Compound	System	Theory	Remark	Result
β-Si3N4	B interstitial defect	r2SCAN	the spin is unsure; a lower state may be missing	unpaired electrons (charge -4) 1; local moment on the B atom (charge -4, in its PAW sphere) 0.31 μB
hexagonal GeO2	Ag incorporated on the Ge sublattice	r2SCAN	the spin is unsure	unpaired electrons (charge +3) 2; unpaired electrons (charge +2) 3; unpaired electrons (charge 0) 1; unpaired electrons (charge -1) 0.0; unpaired electrons (charge -2) 1; unpaired electrons (charge -3) 0.0